Computed values

crystal, case, theory, remark, result
reaction Ru(EtCp)(dmpd)* → Ru(CH3C(CH)CHC(CH2)CH3)(EtCp)* + H* on Ru(0001) precovered with 7.5 CO per nm², "1.59 nm² cell, dmpd: 2,4-dimethylpentadienyl", harmonic transition-state theory on rev-vdW-DF2, "this method missed its lab check on clean surfaces' barriers; may be too fast, as any rise to the separated fragments isn't counted", "200 °C forward rate constant, log10(k/s⁻¹) 9.0; 300 °C forward rate constant, log10(k/s⁻¹) 9.7; 400 °C forward rate constant, log10(k/s⁻¹) 10.2"
hexagonal lanthanum oxide, "(Zr_La + Sr_La) complex, charge 0", r²SCAN, such values missed their lab check, "O 1s binding energy shift relative to defect-free bulk in the initial-state approximation (single atom 1.3 Å from the defect centre) 0.18 eV; O 1s binding energy shift relative to defect-free bulk in the initial-state approximation (single atom 1.7 Å from the defect centre) 0.26 eV; initial-state O 1s BE shift vs. the perfect crystal (avg. of 2 atoms, 2.9 Å from defect center) 0.31 eV; initial-state O 1s BE shift vs. the perfect crystal (avg. of 2 atoms, 3.1 Å from defect center) -0.16 eV; initial-state O 1s BE shift vs. the perfect crystal (avg. of 2 atoms, 3.5 Å from defect center) -0.08 eV; initial-state O 1s BE shift vs. the perfect crystal (avg. of 2 atoms, 4.0 Å from defect center) -0.16 eV"
germanium (Ge), "(O_i + S_Ge) complex, at the measured lattice, charge +1, spin 1/2, about C1 symmetry, nucleus: O with 2 Ge at 1.76 to 1.80 Å, part of the defect, 3.68 Å from the atom with the most spin", PBEsol on HSE06 geometries, -, a_iso(¹⁷O) -2.78 MHz; anisotropic part b of the ¹⁷O hyperfine interaction (A∥ = a_iso + 2b) -0.59 MHz; e²qQ/h for ¹⁷O -6.53 MHz; spin density integrated over the atom's Voronoi cell 0.006 electrons
fcc Ir Σ9 (114)[1-10] symmetrical tilt grain boundary with Sn impurity, one solute atom per 1.25 nm², RPBE, the same calculation in r2SCAN missed its lab check, "minimum segregation energy over all sites, relative to a substitutional site in bulk Ir (negative if bound) -1.15 eV"
zinc oxide (ZnO), "(V_O + Na_Zn) complex, charge 0, spin 1/2, about Cs symmetry, nucleus: O with 4 Zn at 1.93 to 2.01 Å, 4.6 Å from the atom with the most spin", HSE06, this charge is never the stable one, a_iso(¹⁷O) -14.7 MHz; anisotropic part b of the ¹⁷O hyperfine interaction (A∥ = a_iso + 2b) -3.45 MHz; e²qQ/h for ¹⁷O -1.00 MHz; quadrupolar asymmetry parameter η_Q 0.02; spin density integrated over the atom's Voronoi cell 0.021 electrons; integrated s spin density inside the atomic PAW sphere 0.002 electrons
chlorinated monoclinic HfO2(-111) with 2.3 terminal Cl per nm² and 6.9 bridging Cl per nm², "recoil ejection of Cl from the surface, kick 50° from the outward normal at a random open azimuth to the Cl atom, which has 1 Cl-Hf bond to the surface and is outermost, 1.31 nm² cell at 0 K", r²SCAN, -, "Cl–Hf distance (bond to the surface, before recoil) 2.42 Å; pre-recoil Bader charge Q_B of the Cl that receives the kick -0.66 e; average Bader charge on the bonded Hf neighbours prior to recoil 2.57 e"
CH2OH on the Rh(111) surface at a hexafluoroacetylacetonate precoverage of 1.3 nm⁻², "1.57 nm² cell, hfac: hexafluoroacetylacetonate", rev-vdW-DF2, -, net atoms-in-molecules (AIM) charge of the adsorbate 0.02 e; ΔWF on adsorption -0.20 eV; highest harmonic vibrational frequency of the adsorbate 3234 cm^-1
"Si(110), with one H on each top Si atom, then modified (added HF: 4.8 per nm²)", "recoil ejection of H from the surface, kick along the outward normal to the H atom, which has 1 H-Si bond to the surface and lies 0.05 Å below the highest atom, 1.25 nm² cell at 0 K", PBEsol on r²SCAN geometries, the same calculation in r2SCAN missed its lab check on differences between elements' cohesive energies, unrelaxed removal energy of neutral H (all atoms fixed) 3.85 eV
the aqueous cleavage of the Ti-O bond of Ti(OH)3-OTi(OH)3 (a cluster model of TiO2) by HF2⁻ with NH4⁺, "3 further explicit waters, etchant at 1 mol/L, its parts already together, a path on which the metal first binds the new group", LC-ωPBE-D3(BJ)/SMD//B3LYP-D4, "this method missed its lab check; the change with temperature is unreliable; B3LYP-D4 and ωB97M-V disagree, so the saddle may be misplaced; the metal has fewer neighbors than in many solids, so may react far more easily than its film; the metal may hold too few waters; ωB97M-V's barriers on metals are below measured ones; forms with a further bridge, which can be much lower, were left out", log10 of the Eyring rate constant per bond (s⁻¹) at 80 °C and 1 M preassociated etchant 6.2
In-Zn-O in the amorphous phase (In:Zn at. ratio 1:3), "In atom (bonded to 5 O; 3.89 Å from the defect) at an O vacancy (charge 0; the missing O was bonded to 4 Zn; nearest metals Zn at 1.2 Å, Zn at 1.5 Å, Zn at 2.6 Å, Zn at 3.0 Å and Zn at 3.0 Å)", r²SCAN, "such values missed their lab check, which had only other elements; a learned potential made the glass; it may ionize in a larger cell; includes a lasting rearrangement of the glass", ¹¹⁵In nuclear quadrupole coupling constant (C_Q) 145 MHz; η_Q 0.64
SiI3N(C(CH3)(NCH(CH3)2))(CH(CH3)2)* → iPr-amd* + SiI3* on Ni/Si-terminated NiSi(010) (axes b < a < c), "iPr-amd: N,N'-diisopropylacetamidinate", optB88-vdW//rev-vdW-DF2, "the same calculation in rev-vdW-DF2 missed its lab check; the surface itself rearranges; a lower path, on which other bonds change too, may exist; only an estimate, as no saddle converged; further bonds break past the saddle", transition-state energy referenced to the vapour-phase reactant -0.34 eV
adsorbate-free Pd (111) facet, "C atom (in CO; bonded to O, and to 3 Pd of the surface) of reacted Mo(CO)6 (split into C5MoO5 (on Pd) and CO (on Pd)), coverage 0.95 per nm²", r²SCAN ΔSCF on r²SCAN+rVV10 geometries, not checked against measurements; other products may be lower, "C 1s core-level shift (work function of the adsorbate-free surface added) with respect to C bound to O and Mo in gaseous molybdenum hexacarbonyl -2.52 eV; initial-state part of the C 1s shift (relative to C bonded to O and Mo in gaseous hexacarbonylmolybdenum, after adding the adsorbate-free surface's work function) 0.16 eV; final-state (screening) part of the C 1s shift (relative to C bonded to O and Mo in gaseous hexacarbonylmolybdenum, after adding the adsorbate-free surface's work function) -2.68 eV"
(110) face of GaAs with no preadsorbed species, "etch step (*As)2(*AsH)GaF → the surface without it + GaF(g) (GaF leaving; once the site has reacted with 1 HF), 1.35 nm² cell", r²SCAN+rVV10, not checked against measurements; a spin crossing wasn't calculated; it's only for a move to another site; the saddle may be that of another motion, "ΔE_overall (maximum of later-state minus earlier-state energy, incl. desorption) 2.73 eV"
monoclinic zirconia, "(Ti_Zr + Si_Zr) complex, charge -1, spin 1/2, about C1 symmetry, nucleus: Zr with 7 O at 2.06 to 2.29 Å, 3.34 Å from the atom with the most spin", DD-PBE0 on HSE06 geometries, -, spin density integrated over the atom's Voronoi cell 0.004 electrons
"amorphous multicomponent oxide with In, Ga and Zn cations in a mole ratio of 2:1:1", "Zn atom (bonded to 4 O; 3.28 Å from the defect) at interstitial H (charge -1; as H on metal; nearest metals In at 1.8 Å, Ga at 1.9 Å, Ga at 2.7 Å, Ga at 3.2 Å and In at 3.2 Å)", r²SCAN, "not checked against measurements; a learned potential made the glass; the structure isn't a minimum in HSE06; usually not the lowest form at this charge; includes a lasting rearrangement of the glass; without the cell's charged background, about 0.2 eV higher per unit of positive charge; with the core hole its sign may differ", initial-state contribution to the Zn 1s binding energy shift from the average over Zn atoms in the defect-free film 0.26 eV; defect-induced initial-state shift in the Zn 1s binding energy of the same atom -0.30 eV
vacant O site near the interface of orthorhombic-phase Hf0.5Zr0.5O2(100) on amorphous Al2O3, "0.1 Å into the amorphous Al2O3 from interface 2, at a site bonded to 2 Al + 1 Hf + 1 Zr", HSE06, one site in one model; a lower structure may be missing; this method missed its lab check; includes rebonding, "1D configuration coordinate offset ΔQ, charge states +2/0 7.9 amu^½ Å"